DFT results

DFT-r2SCAN predicts that the (1 1 0) surface of Sc4ZrZn intermetallic (P4/mmm, #123) (9.1 Å film) has an average nearest-neighbor distance of 2.935 Å, a height difference between the highest and lowest nuclei in the film of 6.809 Å and a minimum distance between any two atoms of 2.814 Å.
DFT-HSE06 gives a (100) film of SrS3 (about 13 Å thick) a valence band maximum below the vacuum level of 5.95 eV.
N12 gives Pt8In (I4/mmm) a mean density of states in a window of roughly ±0.4 eV centred on E_F of 1.006 states/eV per atom.
MACE-MPA-0 (machine-learned potential) gives Si substituting for O in cubic Sc2O3 (Ia-3) (1 in 24) a substitution energy of 9.21 eV.